{"compound": "tetragonal AlGaSe5", "space_group": "I-4, No. 82", "system": "pressurized to 1.5 GPa", "method": "r2SCAN meta-GGA", "change in cell volume [%]": -5.394}